Computed values

r²SCAN+rVV10 run on rhombohedral NaCsCl2 (R-3m, #166) finished: density = 3.13 g/cm3, formation energy with respect to competing phases = 74 meV atom⁻¹, cohesion energy = 3.30 eV per atom
r²SCAN run on Cm3Pd2Ga5Al4 (C2/m) finished: density = 8.79 g/cm3, formation energy with respect to competing phases = 59 meV atom⁻¹, cohesion energy = 4.07 eV per atom, DOS at the Fermi level = 0.34 per eV per atom
PBE run on orthorhombic BaLi2Si (Pmmn, #59) finished: density = 3.02 g/cm3, formation energy with respect to competing phases = -17 meV atom⁻¹, cohesion energy = 2.70 eV per atom, DOS at the Fermi level = 0.12 per eV per atom; vs lab value: density 2.99 g/cm³ (X-ray density)
PBE run on orthorhombic Ir2Sc2Lu5S2 (Imm2, #44) finished: density = 9.91 g/cm3, cohesion energy = 5.65 eV per atom, DOS at the Fermi level = 0.54 per eV per atom
r²SCAN run on hexagonal chromium(III) chloride (P63/mcm, #193) finished: density = 2.59 g/cm3, formation energy with respect to competing phases = 33 meV atom⁻¹, cohesion energy = 3.34 eV per atom; vs lab value: CrCl3 (hexagonal): density 2.87 g/cm³ (298 K); CrCl3 (phase not stated): cohesive energy 3.19 eV per atom (heats of formation)
PBE run on KSnAs (P63mc) finished: density = 3.95 g/cm3, cohesion energy = 2.74 eV per atom
r²SCAN run on orthorhombic AlTl2F5 (Cmcm, #63) finished: density = 6.04 g/cm3, formation energy with respect to competing phases = 12 meV atom⁻¹
r²SCAN+rVV10 run on rhombohedral PtCaO3 (R-3, #148) finished: density = 7.46 g/cm3, formation energy with respect to competing phases = 94 meV atom⁻¹, cohesion energy = 5.13 eV per atom
r²SCAN run on tetragonal BiLaRa2O6 (I4/m, #87) finished: density = 8.45 g/cm3, formation energy with respect to competing phases = -100 meV atom⁻¹, cohesion energy = 5.17 eV per atom
PBE run on hexagonal Fe3Th7 (P63mc, #186) finished: density = 11.76 g/cm3, formation energy with respect to competing phases = -33 meV atom⁻¹, cohesion energy = 6.00 eV per atom, DOS at the Fermi level = 1.15 per eV per atom
rev-vdW-DF2 run on tetragonal BiTlO2 (P4mm, #99) finished: density = 9.18 g/cm3
r²SCAN+D4 run on triclinic NbSiS2Br6 (P-1, #2) finished: density = 3.52 g/cm3, formation energy with respect to competing phases = 9 meV atom⁻¹